* Al$_2$Co$_2$Ru [No. 12]: DFT (LDA) total magnetic moment per atom 0.47 μB per atom
* CaO$_6$OsRu [No. 149], on the lattice of SrOsRuO6: TASK (remark: doubtful) total magnetic moment per atom 0.00 μB per atom
* vacancy-ordered double perovskite Br$_6$K$_2$Ru: DFT (LDA) total magnetic moment per atom 0.22 μB per atom
* Fe$_3$GaSi$_2$ [No. 191], +1.6% biaxial strain in the (0001) plane, other dimensions held: DFT-HSE06 total magnetic moment per atom 0.00 μB per atom